Simulation summary

When an O–Zn defect pair (OAs–ZnGa) in GaAs (gallium arsenide) (net charge 0 e) is calculated with DFT (r2SCAN) (remark: such values missed their lab check, which had only other elements; one k-point can split like atoms by about 0.3 eV), the Ga 2p ΔBE (initial state, defective minus perfect crystal, 3-atom average at 2.8 Å from the defect center) is 0.62 eV, the Ga 2p ΔBE (initial state, defective minus perfect crystal, 2-atom average at 4.2 Å from the defect center) is -0.09 eV and the Ga 2p ΔBE (initial state, defective minus perfect crystal, 3-atom average at 5.1 Å from the defect center) is -0.08 eV.
When a Ti–Zn defect pair (TiGa–ZnGa) in beta-Ga2O3 [C2/m] (q = 0, 6-fold coordinated Ga site, host Ga–O bond lengths 1.94–2.07 Å) is calculated with DFT (r2SCAN) (remark: such values missed their lab check, which had only other elements), the ΔE_B(Ga 2p) w.r.t. perfect bulk (initial-state approx., 1 atom, 2.7 Å from defect center) is -0.03 eV, the ΔE_B(Ga 2p) w.r.t. perfect bulk (initial-state approx., 1 atom, 4.0 Å from defect center) is -0.13 eV, the ΔE_B(Ga 2p) w.r.t. perfect bulk (initial-state approx., 1 atom, 4.5 Å from defect center) is -0.24 eV and the ΔE_B(Ga 2p) w.r.t. perfect bulk (initial-state approx., 1 atom, 4.6 Å from defect center) is 0.13 eV.